DFT-PBEsol run on CsHF2 (P63/mmc) finished: lowest optical phonon frequency at Γ (imaginary shown as negative) = 11.37 cm⁻¹, average high-frequency dielectric constant = 1.861, static refractive index n(0) averaged over directions = 1.364, birefringence n_∥ − n_⊥ relative to the optic axis = 0.022
PET-OMat-S (machine-learned potential) run on Ti-Fe-In compound TiFe3In2 (P4/mmm) finished: lowest optical phonon frequency at Γ (imaginary shown as negative) = 82.53 cm⁻¹
DFT-PBEsol run on GaBP2 (R3m) finished: lowest optical phonon frequency at Γ (imaginary shown as negative) = 70.52 cm⁻¹
DFT-PBEsol run on titanium molybdenum phosphide TiMoP2 (P63/mmc) finished: lowest optical phonon frequency at Γ (imaginary shown as negative) = 124.4 cm⁻¹
DFT-PBEsol run on Cd-Al compound Cd7Al (Fm-3m) finished: lowest optical phonon frequency at Γ (imaginary shown as negative) = 47.54 cm⁻¹
EAM (force field) run on Cu-Ag compound Cu2Ag (C2/m) finished: lowest optical phonon frequency at Γ (imaginary shown as negative) = 52.33 cm⁻¹
DFT-PBEsol run on Sc-Zr-In compound ScZr4In (Cmmm) finished: lowest optical phonon frequency at Γ (imaginary shown as negative) = 99.03 cm⁻¹
N12 run on ordered In0.75Ga0.25As0.5Sb0.5 (Amm2) finished: lowest optical phonon frequency at Γ (imaginary shown as negative) = 24.48 cm⁻¹
MACE-MPA-0 (machine-learned potential) run on CeCuPO (R-3m) finished: lowest optical phonon frequency at Γ (imaginary shown as negative) = 79.54 cm⁻¹
DFT-r2SCAN run on beta-BaCu2S2, under +1.8% shear between [001] and [100] (remark: doubtful: the differences between the cells may be largely numerical noise or rounding) finished: lowest optical phonon frequency at Γ (imaginary shown as negative) = 72.70 cm⁻¹
PET-OMat-S (machine-learned potential) run on NbAu3Zn2 (P4/mmm) finished: lowest optical phonon frequency at Γ (imaginary shown as negative) = 42.31 cm⁻¹
Stillinger-Weber (force field) run on ordered Zn0.5Hg0.5S0.25Se0.75 (P3m1) finished: lowest optical phonon frequency at Γ (imaginary shown as negative) = 35.83 cm⁻¹
EAM (force field) run on Cu-Fe-Al compound Cu2FeAl (Fm-3m) (remark: not the ground state) finished: lowest optical phonon frequency at Γ (imaginary shown as negative) = 167.3 cm⁻¹
PET-OMat-S (machine-learned potential) run on strontium titanium iron oxide Sr3TiFe2O9 (P4/mmm) finished: lowest optical phonon frequency at Γ (imaginary shown as negative) = 26.44 cm⁻¹
Stillinger-Weber (force field) run on Hg5ZnS2Te4 (P3m1) finished: lowest optical phonon frequency at Γ (imaginary shown as negative) = 21.00 cm⁻¹
PET-MAD-S 1.6 (machine-learned potential) run on Cu-W compound Cu3W13 (Amm2) finished: lowest optical phonon frequency at Γ (imaginary shown as negative) = 85.43 cm⁻¹
SevenNet-l3i5 (machine-learned potential) run on cobalt nickel titanium silicide Co6NiTi2Si2 (P3m1) finished: lowest optical phonon frequency at Γ (imaginary shown as negative) = 66.06 cm⁻¹
DFT-r2SCAN run on Zr-Fe-Ir compound Zr4FeIr3 (I4/mmm) finished: lowest optical phonon frequency at Γ (imaginary shown as negative) = 58.79 cm⁻¹
DFT-PBEsol run on Ru-Ni-Ga compound RuNi2Ga (P4/mmm) finished: lowest optical phonon frequency at Γ (imaginary shown as negative) = 120.6 cm⁻¹
PET-OMat-S (machine-learned potential) run on Fe-Co-Mn compound Fe4Co3Mn (Pmmm) finished: lowest optical phonon frequency at Γ (imaginary shown as negative) = 155.4 cm⁻¹
PET-OMat-S (machine-learned potential) run on SnGeSi2N4 (I-4) finished: lowest optical phonon frequency at Γ (imaginary shown as negative) = -249.6 cm⁻¹
DFT-PBEsol run on Pd-Au compound Pd7Au2 (P-31m) finished: lowest optical phonon frequency at Γ (imaginary shown as negative) = 75.01 cm⁻¹
SevenNet-l3i5 (machine-learned potential) run on Hf-Mo-Ni-Ga compound HfMoNiGa5 (Pmm2) finished: lowest optical phonon frequency at Γ (imaginary shown as negative) = 62.72 cm⁻¹
DFT-PBEsol run on Co-Ni compound CoNi5 (P-62m) finished: lowest optical phonon frequency at Γ (imaginary shown as negative) = 154.6 cm⁻¹
DFT-PBEsol run on Ca-Ag-Ga compound Ca3Ag2Ga (P4/mmm) finished: lowest optical phonon frequency at Γ (imaginary shown as negative) = 66.38 cm⁻¹
SG4 run on Mg-Zr-Bi compound MgZrBi (P4/nmm) finished: lowest optical phonon frequency at Γ (imaginary shown as negative) = 64.56 cm⁻¹
DFT-PBEsol run on tantalum cobalt boride TaCo3B2 (P6/mmm) finished: lowest optical phonon frequency at Γ (imaginary shown as negative) = 91.50 cm⁻¹
DFT-PBEsol run on K2Au (P6/mmm) finished: lowest optical phonon frequency at Γ (imaginary shown as negative) = -53.14 cm⁻¹
DFT-PBEsol run on magnesium tin hydride MgSnH6 (P312) finished: lowest optical phonon frequency at Γ (imaginary shown as negative) = 187.6 cm⁻¹
SevenNet-l3i5 (machine-learned potential) run on Sc-Ag-In compound Sc5Ag4In (P4/mmm) finished: lowest optical phonon frequency at Γ (imaginary shown as negative) = 39.78 cm⁻¹
Stillinger-Weber (force field) run on ordered Cd0.125Hg0.125Zn0.75Te (Cm) finished: lowest optical phonon frequency at Γ (imaginary shown as negative) = 33.54 cm⁻¹
MACE-MPA-0 (machine-learned potential) run on Pt-Co-Ni compound PtCoNi14 (Amm2) finished: lowest optical phonon frequency at Γ (imaginary shown as negative) = 91.07 cm⁻¹